DFT results

RPBE//rev-vdW-DF2 gives HCOOH* → COOH* + H* on Mo(321) precovered with 3.0 (CH₃)₃CN/nm² (1.67 nm² cell) (remark: the layer rearranges into a lower form than its reference; the layer has a lower arrangement that the search missed; counts from the reactant's rearranged layer; the search may have missed a lower arrangement of the layer) an activation barrier relative to the adsorbed reactant of 0.20 eV and a reverse reaction barrier with respect to separately adsorbed products of 1.05 eV.
DFT-r2SCAN gives Si on Ga's site next to interstitial O in beta-Ga2O3 in C2/m (charge +1, at a 4-fold site of Ga and a 3-fold site of O, Cs symmetry, local vibrational mode: the 3rd highest of 5) a KE(defect Si)/KE(mode) of 0.42, a fraction of the mode's kinetic energy on an O atom 1.63 Å from the defect's Si (larger fraction of 2 such atoms) of 0.27 and a fraction of the mode's kinetic energy on an O atom 1.63 Å from the defect's Si (smaller fraction of 2 such atoms) of 0.26.